PET-OMat-S (machine-learned potential) predicts that Nb4AsP3 (C2) has a bulk modulus B<sub>0</sub> of 178 GPa.

HSE06 hybrid DFT predicts that TaCu2 (P6/mmm) has a bulk modulus B<sub>0</sub> of 176 GPa.

GGA-PBEsol gives Ga<sub>3</sub>Ta<sub>2</sub>Zn (R-3m) a bulk modulus B<sub>0</sub> of 168 GPa.

PET-MAD-S 1.6 (machine-learned potential) gives AsCdRb (P4/nmm) a bulk modulus B<sub>0</sub> of 25 GPa.

GGA-PBEsol gives N<sub>3</sub>NbTi<sub>2</sub> (Immm) a bulk modulus B<sub>0</sub> of 312 GPa.

MACE-MPA-0 (machine-learned potential) gives LaRu (P63/mmc) a bulk modulus B<sub>0</sub> of 79 GPa.

GGA-PBEsol predicts that LiNa<sub>2</sub>S<sub>4</sub>Sb (P-42m) has a bulk modulus B<sub>0</sub> of 8 GPa.

r2SCAN meta-GGA predicts that Ag2AuIn (P4/mmm) has a bulk modulus B<sub>0</sub> of 101 GPa.

PET-OMAD-S (machine-learned potential) predicts that C<sub>2</sub>PSiV<sub>4</sub> (P-6m2) has a bulk modulus B<sub>0</sub> of 212 GPa.

HSE06 hybrid DFT gives Pt<sub>3</sub>V<sub>2</sub> (I4/mmm) a bulk modulus B<sub>0</sub> of 271 GPa.

MACE-MPA-0 (machine-learned potential) predicts that Fe<sub>5</sub>W<sub>3</sub> (P4/mmm) has a bulk modulus B<sub>0</sub> of 201 GPa.

HSE06 hybrid DFT predicts that CdMg<sub>2</sub>S<sub>4</sub>Zn (I-42m) has a bulk modulus B<sub>0</sub> of 63 GPa.

DFT-LDA predicts that AsBrTe (P3m1) has a bulk modulus B<sub>0</sub> of 35 GPa.

GGA-PBEsol gives AlAs<sub>3</sub>In<sub>2</sub> (P6<sub>3</sub>22) a bulk modulus B<sub>0</sub> of 75 GPa.

HSE06 hybrid DFT predicts that Ca<sub>3</sub>GaZn<sub>2</sub> (P4/mmm) has a bulk modulus B<sub>0</sub> of 34 GPa.

SevenNet-0 (machine-learned potential) gives CuLuOTe (P4/nmm) a bulk modulus B<sub>0</sub> of 80 GPa.

GGA-PBEsol predicts that Mo<sub>5</sub>TaTi<sub>2</sub> (I4/mmm) has a bulk modulus B<sub>0</sub> of 220 GPa.

GGA-PBEsol predicts that C<sub>4</sub>Nb<sub>3</sub>Ta (Pm-3m) has a bulk modulus B<sub>0</sub> of 327 GPa.

rigid-ion Morse (force field) predicts that MgO<sub>8</sub>SnSrTi<sub>2</sub> (Cm) has a bulk modulus B<sub>0</sub> of 65 GPa.

GFN1-xTB (tight binding) predicts that C3Ge2Si (Imm2) has a bulk modulus B<sub>0</sub> of 169 GPa.

SevenNet-0 (machine-learned potential) gives BaCoNPdSr (Imma) a bulk modulus B<sub>0</sub> of 58 GPa.

rVV10 gives GaMgNiRu (F-43m) a bulk modulus B<sub>0</sub> of 141 GPa.

PET-MAD-S 1.6 (machine-learned potential) predicts that AuI<sub>2</sub>Rb<sub>3</sub> (Immm) has a bulk modulus B<sub>0</sub> of 10 GPa.

PET-OMAD-S (machine-learned potential) gives cinnabar HgTe a bulk modulus B<sub>0</sub> of 32 GPa. Experiment gives HgTe (zincblende, F-43m) a bulk modulus of 42.3 GPa.